DFT results

We ran r2SCAN+rVV10 on Fm-3m TaC(100)/P-62m TaN(11-20) and found that its closest atomic contact across the interface is 2.17 Å.
When a ZrN contact on ZnSe(110) is calculated with r2SCAN with HSE06 band edges (remark: this method failed a lab check: a barrier's change between two contacts on one III–V crystal; this method failed a lab check: a barrier's change between two nitrides or other such compounds on Si or Ge), the Schottky barrier Φ_n is 0.274 eV and the Schottky barrier Φ_p is 2.02 eV.
We ran r2SCAN+rVV10 on Fm-3m Co₂MnGa(110)/Fd-3m Ge(110) (remark: this method failed a lab check: work of separation) and found that its work per unit area to separate the interface into two free surfaces is 2.88 J/m^2.
We ran r2SCAN+rVV10 on Pnma CuSbS2(001) on Pmn21 Cu2CdSiS4(010) and found that its work per unit area to separate the interface into two free surfaces is 0.741 J/m^2, its closest atomic contact across the interface is 2.27 Å and its dipole-induced potential shift at the interface is 0.536 eV.
We ran r2SCAN+rVV10 with HSE06 band edges on a film of Pnnm InS(010) on P-3m1 CaI₂(0001) and found that its valence-band edge of InS above that of CaI₂ is 0.168 eV and its conduction-band edge of InS above that of CaI₂ is -2.22 eV.
When Fm-3m Cu(111)/P-3m1 BaMg₂As₂(0001), fit 2 is calculated with r2SCAN+rVV10 (remark: this method failed a lab check: work of separation), the work per unit area to separate the interface into two free surfaces is 1.41 J/m^2.
When MgAl2Se4 on GaSe is calculated with r2SCAN+rVV10, the interlayer adhesion energy is 11.7 meV/Å², the interlayer spacing is 3.56 Å and the interface dipole (ID) is -0.0456 eV.
We ran r2SCAN+rVV10 on P6₃/mmc MoS₂(0001)/P-3m1 BaMg₂Sb₂(0001) and found that its work per unit area to separate the interface into two free surfaces is 0.441 J/m^2, its closest atomic contact across the interface is 2.76 Å and its dipole-induced potential shift at the interface is 0.354 eV.
We ran r2SCAN+rVV10 with HSE06 band edges on Fm-3m Cu(111) deposited on Pnma Ca₃SiO(100) (remark: this method failed a lab check: a barrier's change between two metals on one substrate) and found that its Schottky barrier Φ_n is 0.882 eV and its Schottky barrier Φ_p is -0.329 eV.
We ran r2SCAN+rVV10 on P6₃/mmc Ti₃AlC₂(0001)/P-3m1 PtSe₂(0001) and found that its work per unit area to separate the interface into two free surfaces is 2.97 J/m^2, its closest atomic contact across the interface is 2.43 Å and its work function of Ti₃AlC₂ minus that of PtSe₂ is -0.182 eV.
We ran r2SCAN+rVV10 on P63/mmc AlTi4N3(0001) on Fm-3m TiN(100) and found that its work per unit area to separate the interface into two free surfaces is 3.06 J/m^2, its closest atomic contact across the interface is 2.13 Å and its work function of AlTi₄N₃ minus that of TiN is 2.07 eV.
We ran r2SCAN on the Pd₃Cr/SiO₂ interface (remark: a learned potential made the glass) and found that its Φ_m,eff is 4.58 eV, its vacuum WF of the gate electrode with the dielectric removed is 4.69 eV and its unrelaxed interfacial separation energy per unit area is 0.494 J/m^2.
We ran r2SCAN+rVV10 on P63/mmc Ti2AlN(0001) on Fm-3m KCl(100), fit 2 (remark: this method failed a lab check: work of separation) and found that its work per unit area to separate the interface into two free surfaces is 0.549 J/m^2.
When a film of P3₁21 Te(10-10) on P6₃/mmc Li₃As(10-11) is calculated with r2SCAN+rVV10 with HSE06 band edges, the valence-band edge of Te above that of Li₃As is 0.368 eV and the conduction-band edge of Te above that of Li₃As is -0.302 eV.
We ran r2SCAN+rVV10 on R-3m Ti5Al2C3(0001) on P63mc AlN(0001)A and found that its closest atomic contact across the interface is 1.98 Å and its dipole-induced potential shift at the interface is -0.699 eV.
We ran r2SCAN on Ti₂CS (P6₃/mmc) and found that its bulk elastic modulus is 189 GPa. Experiment gives it a bulk modulus of 140 GPa (hexagonal MAX phase, polycrystal, 298 K, sound velocities).